Calculated properties

- La₂VIr₃P₄ [P4̄m2, tetragonal]: r2SCAN meta-GGA mean atomic volume 17.3 Å3/atom
- Ca5In2As6 [Pbam]: HSE06 hybrid DFT calculated bandgap 0.93 eV